| compound | space group | system | lab value | functional | remark | result |
|---|---|---|---|---|---|---|
| rhombohedral S$_{2}$Sn | R$\bar{3}$m | scandium substituting for tin (site 2 of 2), 1/12 substitution | undoped S2Sn (CdI2 type, P-3m1): band gap 2.21 eV (single crystal, 300 K, indirect, allowed transitions, optical absorption) | r2SCAN+D3(BJ) | doubtful: the moment doesn't fit the electron count, so bands are partly filled on this k-mesh | calculated largest spacing between adjacent energy levels near the Fermi level 1.233 eV; calculated ε(lowest unoccupied) − ε(highest occupied) 0.000 eV |
| rhombohedral ordered GaP$_{0.125}$As$_{0.5}$Sb$_{0.375}$ | R3m | - | - | HISS | - | calculated largest spacing between adjacent energy levels near the Fermi level 0.387 eV; calculated ε(lowest unoccupied) − ε(highest occupied) 0.387 eV |
| rhombohedral AsClSr$_{2}$ | R$\bar{3}$m | - | - | WC | - | calculated largest spacing between adjacent energy levels near the Fermi level 1.224 eV; calculated ε(lowest unoccupied) − ε(highest occupied) 1.224 eV |
| Pb2As3O6Br | P21/m | - | - | r2SCAN0 | - | calculated largest spacing between adjacent energy levels near the Fermi level 5.426 eV; calculated ε(lowest unoccupied) − ε(highest occupied) 5.426 eV |
| rhombohedral AgCuF$_{6}$ | R$\bar{3}$ | - | - | PBE0-1/3 | - | calculated largest spacing between adjacent energy levels near the Fermi level 4.302 eV; calculated ε(lowest unoccupied) − ε(highest occupied) 4.302 eV; largest atomic spin magnetic moment 1.348 Bohr magnetons |
| trigonal Br$_{6}$CrLiRb$_{2}$ | P$\bar{3}$m1 | sodium substituting for rubidium, 1/6 substitution | - | HSE06 hybrid DFT | - | calculated largest spacing between adjacent energy levels near the Fermi level 3.038 eV; calculated ε(lowest unoccupied) − ε(highest occupied) 3.038 eV; total magnetic moment per cell 9 Bohr magnetons; largest atomic spin magnetic moment 3.028 Bohr magnetons |
| monoclinic ordered Zr$_{0.5}$Ti$_{0.5}$Ge$_{2}$O$_{6}$ | C2 | neutral lithium interstitial, 36-atom supercell | - | HSE06 hybrid DFT | - | calculated largest spacing between adjacent energy levels near the Fermi level 3.340 eV; calculated ε(lowest unoccupied) − ε(highest occupied) 1.750 eV; total magnetic moment per cell 1 Bohr magnetons; largest atomic spin magnetic moment 0.732 Bohr magnetons |
| Cd4STe3 | R3m | - | - | r2SCAN-L | - | calculated largest spacing between adjacent energy levels near the Fermi level 0.564 eV; calculated ε(lowest unoccupied) − ε(highest occupied) 0.564 eV |
| reidite (O$_{4}$SiZr) | - | cadmium substituting for silicon, 1/8 substitution | undoped O4SiZr (phase not stated): band gap 6.5 eV (approximate) | DD-RSH-CAM | - | calculated largest spacing between adjacent energy levels near the Fermi level 4.745 eV; calculated ε(lowest unoccupied) − ε(highest occupied) 0.000 eV; total magnetic moment per cell 2 Bohr magnetons; largest atomic spin magnetic moment 0.335 Bohr magnetons |
| stannite-type Cu$_{2}$GeTe$_{4}$Zn | - | - | - | r2SCANh | doubtful | calculated largest spacing between adjacent energy levels near the Fermi level 0.367 eV |
| CsK2ScP2O8 | P-3m1 | neutral Cs-on-K antisite, 28-atom cell | - | HSE06 hybrid DFT | - | calculated largest spacing between adjacent energy levels near the Fermi level 6.115 eV; calculated ε(lowest unoccupied) − ε(highest occupied) 6.115 eV |
| monoclinic BrCl$_{2}$NbO | C2 | neutral vacancy on the niobium sublattice, 30-atom supercell | - | DD-PBE0 | doubtful | calculated largest spacing between adjacent energy levels near the Fermi level 2.322 eV |